Calculated properties

compound; symmetry; system; functional; remark; result
B3 beryllium sulfide; -; (001) in-plane biaxial strain of +2%, no out-of-plane cell relaxation; r²SCAN; -; "directional harmonic mean hole mass ⟨1/m_h*⟩⁻¹ 0.515 m0; strain energy E_s 7.657 meV/atom; average in-plane stress (tensile positive) 4.214 GPa"
Ba2SrCdTe4; P2/m; -; PBEsol; -; "directional harmonic mean hole mass ⟨1/m_h*⟩⁻¹ 0.295 m0; G_VRH 15.38 GPa; Hill-averaged Young's modulus 40.40 GPa; ν_H 0.314; longitudinal sound speed in the polycrystalline material 3.185 km/s"
triclinic C₄H₆Cl₁₀Si₄; P1̄, no. 2; -; rVV10; -; directional harmonic mean hole mass ⟨1/m_h*⟩⁻¹ 1.797 m0
rhombohedral Al₂SrAs₂; R3̄m, no. 166; -; r2SCAN+rVV10; -; directional harmonic mean hole mass ⟨1/m_h*⟩⁻¹ 0.172 m0
C18H14O2S2; P-1; -; PBEsol+D3(BJ); doubtful; directional harmonic mean hole mass ⟨1/m_h*⟩⁻¹ 1.549 m0
tetragonal BiSrK; P4/nmm, no. 129; -; AM05; doubtful; directional harmonic mean hole mass ⟨1/m_h*⟩⁻¹ 1.211 m0
TiPdPb; F-43m; -; PBEsol; -; "directional harmonic mean hole mass ⟨1/m_h*⟩⁻¹ 0.857 m0; G_VRH 41.49 GPa; Hill-averaged Young's modulus 111.7 GPa; elastic stiffness constant C11 165.6 GPa; elastic stiffness constant C12 98.69 GPa"
tetragonal tricalcium aluminate; I4/mmm, no. 139; -; LAK; -; directional harmonic mean hole mass ⟨1/m_h*⟩⁻¹ 1.054 m0
triclinic C₂₈H₁₂F₄N₄O₂S₂; P1̄, no. 2; -; r2SCAN+D3(BJ)-ATM; doubtful; directional harmonic mean hole mass ⟨1/m_h*⟩⁻¹ 1.729 m0
trigonal Mo₂TiS₈; P3̄m1, no. 164; -; LDA; doubtful: the gap is so narrow that the bands may be inverted; directional harmonic mean hole mass ⟨1/m_h*⟩⁻¹ 0.631 m0
Rb3NbO4; I-42m; -; AM05; -; directional harmonic mean hole mass ⟨1/m_h*⟩⁻¹ 3.888 m0
rhombohedral ZnLi₄P₂; R3̄m, no. 166; -; r²SCAN; -; directional harmonic mean hole mass ⟨1/m_h*⟩⁻¹ 0.652 m0
monoclinic Pb₂Mg₂P₃As; C2, no. 5; -; PBEsol; doubtful: the gap is so narrow that the bands may be inverted; directional harmonic mean hole mass ⟨1/m_h*⟩⁻¹ 0.106 m0
orthorhombic Hf₂AlKO₆; Amm2, no. 38; -; r2SCAN+rVV10; -; directional harmonic mean hole mass ⟨1/m_h*⟩⁻¹ 1.884 m0
bismuth oxide iodide; -; nanosheet, under an in-plane biaxial strain of +2.25%; WC; -; directional harmonic mean hole mass ⟨1/m_h*⟩⁻¹ 0.540 m0
cubic barium aluminum niobate; Fm3̄m, no. 225; -; r²SCAN; -; directional harmonic mean hole mass ⟨1/m_h*⟩⁻¹ 1.177 m0
tetragonal Pb₄MgSSe₄; I4/m, no. 87; (001) in-plane biaxial strain of +1%, no out-of-plane cell relaxation; PBEsol; -; "directional harmonic mean hole mass ⟨1/m_h*⟩⁻¹ 0.182 m0; strain energy E_s 2.194 meV/atom; average in-plane stress (tensile positive) 1.412 GPa"
rhombohedral Bi₃AsTe₆; R3m, no. 160; -; LDA; doubtful: the gap is so narrow that the bands may be inverted; directional harmonic mean hole mass ⟨1/m_h*⟩⁻¹ 0.121 m0
orthorhombic CBrN; Pmmn, no. 59; under 1.5 GPa; LAK; -; directional harmonic mean hole mass ⟨1/m_h*⟩⁻¹ 1.489 m0
rhombohedral TiSHCl; R3m, no. 160; -; TASK; -; "directional harmonic mean hole mass ⟨1/m_h*⟩⁻¹ 1.016 m0; median of the optical transition energies 4.902 eV"
orthorhombic zirconium titanate; Pmmm, no. 47; -; LDA; -; directional harmonic mean hole mass ⟨1/m_h*⟩⁻¹ 2.200 m0
In3GaTeSe2S; P1; -; r2SCAN+D3(BJ); -; "directional harmonic mean hole mass ⟨1/m_h*⟩⁻¹ 0.277 m0; energy per atom referenced to the Pm atomic arrangement 10.76 meV/atom"
tetragonal AlScMgTe₄; I4̄, no. 82; -0.5% axial strain in the [110] direction; PBEsol; doubtful; directional harmonic mean hole mass ⟨1/m_h*⟩⁻¹ 0.972 m0
rhombohedral AuLi₃S₂; R32, no. 155; -; r²SCAN; doubtful; directional harmonic mean hole mass ⟨1/m_h*⟩⁻¹ 3.029 m0